Computed values

half-Heusler HfNiSi / DFT-PBE / elastic constant C44 86.27 GPa / Poisson's ratio (Hill average) 0.262 / longitudinal speed of sound in a polycrystal 5.437 km/s / transverse speed of sound in a polycrystal 3.087 km/s / elastic Debye temperature 403.1 K
rhombohedral SnN3 (R-3m) / DFT-r2SCAN / elastic constant C44 59.25 GPa / Poisson's ratio (Hill average) 0.291 / longitudinal speed of sound in a polycrystal 5.528 km/s / transverse speed of sound in a polycrystal 3.002 km/s / elastic Debye temperature 449.7 K
InBNP (R3m) / DFT-PBEsol / elastic constant C44 52.42 GPa / Poisson's ratio (Hill average) 0.264 / longitudinal speed of sound in a polycrystal 6.780 km/s / transverse speed of sound in a polycrystal 3.838 km/s / elastic Debye temperature 530.6 K
rhombohedral ScAlN2 (R3m) / PET-OMAD-S (machine-learned potential) / elastic constant C44 41.87 GPa / Poisson's ratio (Hill average) 0.327 / longitudinal speed of sound in a polycrystal 8.585 km/s / transverse speed of sound in a polycrystal 4.351 km/s / elastic Debye temperature 628.5 K
bcc Na / DFT-PBEsol / elastic constant C44 6.35 GPa / Poisson's ratio (Hill average) 0.345 [lab value: C44 4.19 GPa (cubic, single crystal, 299 K), Poisson's ratio 0.34]
RuCoNiAl3 (P4mm) / SevenNet-0 (machine-learned potential) / elastic constant C44 80.74 GPa / Poisson's ratio (Hill average) 0.368 / longitudinal speed of sound in a polycrystal 6.483 km/s / transverse speed of sound in a polycrystal 2.966 km/s / elastic Debye temperature 429.2 K
trigonal Ti2HfCN2 (P3m1) / PET-OMat-S (machine-learned potential) / elastic constant C44 171.3 GPa / Poisson's ratio (Hill average) 0.234 / longitudinal speed of sound in a polycrystal 7.560 km/s / transverse speed of sound in a polycrystal 4.452 km/s / elastic Debye temperature 669.1 K
tetragonal HfTiNbN3 (I4mm) / PET-MAD-S 1.6 (machine-learned potential) / elastic constant C44 87.19 GPa / Poisson's ratio (Hill average) 0.270 / longitudinal speed of sound in a polycrystal 6.614 km/s / transverse speed of sound in a polycrystal 3.715 km/s / elastic Debye temperature 556.6 K